GaIn2BAs4 (space group I-4, tetragonal) by PET-OMAD-S (machine-learned potential) -> bulk modulus 69 GPa
HgMg3O4 (space group P2/m, monoclinic) by PBE -> bulk modulus 135 GPa
BiAsSe2Te (space group R3m, rhombohedral) by PBE+D3(BJ) -> bulk modulus 43 GPa
ZrSi5N8 (space group R-3m, rhombohedral) by PBEsol -> bulk modulus 260 GPa
CoAg2GeO4 (space group P-3m1, trigonal) by PBE+D3(BJ) -> bulk modulus 71 GPa
O3-sodium cobalt oxide by revPBE -> bulk modulus 137 GPa
As4S3Te3 (space group R3m, rhombohedral) by PBE+D3(BJ) -> bulk modulus 45 GPa
Zn3HgSe4 (space group P3m1, trigonal) by PBEsol -> bulk modulus 60 GPa
ZnCdMg2Se4 (space group P3m1, trigonal) by BLYP+D3(BJ) -> bulk modulus 54 GPa
GaInN2 (space group P3m1, trigonal) by PET-OMat-S+D3(BJ) (machine-learned potential) -> bulk modulus 143 GPa
nickel (space group Fm-3m, cubic) by LDA -> bulk modulus 261 GPa; vs experimental value: bulk modulus = 183 GPa (fcc, polycrystal)
Al2InScN4 (space group I-4, tetragonal) by PBE -> bulk modulus 159 GPa
MgZnSe2 (space group R-3m) by LDA (remark: doubtful: the cell is unstable against strain in DFT) -> bulk modulus 78 GPa
In7P6As (space group Cm) by PET-MAD-S 1.6 (machine-learned potential) -> bulk modulus 63 GPa
AlGaNP (space group R3m, rhombohedral) by PET-MAD-S 1.6 (machine-learned potential) -> bulk modulus 99 GPa
WMoSSe3 (space group Cm) by GFN1-xTB (tight binding) -> bulk modulus 52 GPa
In4AsN3 (space group P-43m, cubic) by RPBE -> bulk modulus 82 GPa
cubic perovskite potassium trifluoronickelate (space group Pm-3m, cubic) by PBE -> bulk modulus 76 GPa; vs experimental value: bulk modulus = 85.07 GPa (cubic perovskite, 298 K, adiabatic, from single-crystal elastic constants, ultrasonic pulse)
Ge4S7Se (space group R3m, rhombohedral) by PBE -> bulk modulus 49 GPa
Bi2Cs (space group Fd-3m, cubic) by LDA -> bulk modulus 34 GPa
GaIn2BiO6 (space group R3, rhombohedral) by PBE -> bulk modulus 130 GPa
InGa4AlN6 (space group P3m1) by GFN1-xTB (tight binding) -> bulk modulus 95 GPa
Hg2ZnS3 (space group P3m1), on the lattice of Cd2ZnS3 by MACE-MPA-0 (machine-learned potential) -> bulk modulus 59 GPa
InBPAs (space group P-4m2, tetragonal) by PET-MAD-S 1.6 (machine-learned potential) -> bulk modulus 93 GPa